Computed values

gamma-TiAl, P = 6 GPa by LDA → density of states within about 0.2 eV of the Fermi level 0.891 states/eV per atom, mean Fermi velocity 3.729 10⁵ m/s
In6 Ni4 Rb1 (No. 187) by SevenNet-l3i5 (machine-learned potential) → bulk modulus 61 GPa